cubic titanium manganese iridium germanide (TiMnIrGe) in F-43m, (110) facet, 8.4 Å thick film by PBEsol -> surface energy 2.16 J/m²
Zr2NiAl8 in P4/mmm, neutral Zr-on-Al antisite (site 2 of 3), 44-atom cell by r2SCAN -> mean outward shift of the defect site's first shell of neighbours 0.012 Å, largest shift of a host atom 0.100 Å
SrAgO2 in P4/mmm, neutral H interstitial, 32-atom cell by HSE06 -> density of states within about 0.4 eV of the Fermi level 0.098 states/eV per atom
Mn3Ga2Al2, (100) film, about 8 Å thick (on the ordered crystal's own axes) by PBEsol+DMFT -> largest lasting moment of a d shell in the paramagnet 3.265 μB, largest instantaneous moment of a d shell 3.454 μB
hexagonal barium tin nitride (Ba3SnN) in P63/mmc by PBEsol -> bulk modulus 25 GPa
tetragonal rubidium osmium oxide (Rb2OsO4) in I-42m by r2SCAN -> bulk modulus 16 GPa
tetragonal strontium rhodium palladium antimonide (Sr2Rh4PdSb3) in P-4m2, neutral rhodium vacancy (V_{Rh}) (site 3 of 3), 30-atom cell, μ_i = μ_i(pure element) by PET-OMAD-S (machine-learned potential) -> formation energy 0.14 eV
W2S3Te in P2/m, neutral S vacancy (site 2 of 3), 24-atom cell, from the pure elements by rVV10 -> formation energy 3.55 eV
Li2BaSiTe4 in I-42m, (100) surface, 7.5 Å film by r2SCAN -> surface energy 0.30 J/m²
orthorhombic niobium molybdenum silicide (NbMo2Si6) in C222 by HSEsol -> density of states within about 0.4 eV of the Fermi level 0.219 states/eV per atom
Sc3Rh2Al in P4/mmm, (110) surface, 9.1 Å film by r2SCAN -> mean distance to the nearest neighbour 2.723 Å, distance between the film's outermost nuclei 7.099 Å, shortest distance between two atoms 2.600 Å
hexagonal titanium silicide (Ti5Si3) in P63/mcm by LDA -> density of states within about 0.4 eV of the Fermi level 0.740 states/eV per atom
tetragonal cadmium oxide (CdO) in I4/m, neutral oxygen vacancy (V_{O}), supercell of 24 atoms, under cadmium-rich conditions by optB86b-vdW (remark: doubtful: it includes the strain energy of another functional's geometry) -> formation energy 0.38 eV
hexagonal titanium sulfide (TiS2) in P63mc, ultrathin sheet, 3 monolayers by r2SCAN+D3(BJ) (remark: doubtful: the smearing may have much effect on the result) -> electron affinity 5.89 eV
Ta3WMn2 intermetallic, film, in (101) orientation,, ~12 Å slab cut parallel to {310} of the cubic parent structure, with Co occupying the outermost Mn sites by PBEsol -> mean distance to the nearest neighbour 2.583 Å, height between the outermost atoms 10.47 Å, distance from a replaced site to the nearest atom of the rest of the film 2.464 Å
alpha-KLuW2O8, neutral oxygen vacancy (V_{O}) (site 3 of 4), 48-atom cell, μ_i = μ_i(pure element) by PBEsol -> formation energy 5.33 eV
monoclinic zinc titanium niobium oxide (ZnTiNb2O8) in P2, indium-for-zinc substitution (In_{Zn}), substitution level 1/4 by r2SCAN+D3(BJ)-ATM -> substitution energy 0.45 eV
monoclinic lanthanum ruthenium rhodium germanide (La2RuRhGe4) in Pm by r2SCAN -> lattice constant a 4.299 Å, lattice constant b 4.261 Å, lattice constant c 9.200 Å, density 7.828 g/cm³, mean distance to the nearest neighbour 2.657 Å, mean distance from Ru to its 4 nearest neighbours 2.447 Å
hexagonal strontium copper germanide (SrCuGe) in P-6m2, neutral copper vacancy (V_{Cu}), cell size N_atoms = 24 by v2-sregTM -> density of states within about 0.4 eV of the Fermi level 0.575 states/eV per atom
In6N2PAs3 in P1 by LDA -> calculated gap between filled and empty levels 0.000 eV
rhombohedral Ti2CSb in R-3m, boron-for-carbon substitution (B_{C}), substitution level 1/7 by r2SCAN -> substitution energy 0.83 eV
orthorhombic BaAg5Zn2 intermetallic in Immm, (100) facet, 10.4 Å thick film by HSE06 -> calculated band gap 0.00 eV
orthorhombic GeS in Amm2, neutral germanium vacancy (V_{Ge}) (4-fold site), cell size N_atoms = 24 by HSE06 -> density of states within about 0.4 eV of the Fermi level 0.186 states/eV per atom
orthorhombic Y3Cu3AlIn2 intermetallic in Amm2 by optB88-vdW (remark: doubtful: it includes the strain energy of another functional's geometry) -> formation energy -0.46 eV per atom